At the ωB97X-D3(BJ) level, the SiCl3 + GeH3Cl abstraction channel of the gas-phase SiCl4 + GeH3 reaction shows a Ge–Cl internuclear separation for the new bond in the second-listed product of 2.15 angstrom, a Ge-Cl Mayer BO (bond formed, product 2) of 1.01 and a Hirshfeld atomic charge of Ge in the second reaction product of 0.33 e.